First-principles data

When chlorine impurity at the CSL Σ5 (210)[001] symmetric tilt boundary in fcc copper (Γ = 1/0.86 atoms/nm²) is calculated with r2SCAN (remark: this method missed its lab check), the segregation energy at the most stable site, relative to a substitutional site in bulk Cu (negative = favorable segregation) is -1.20 eV.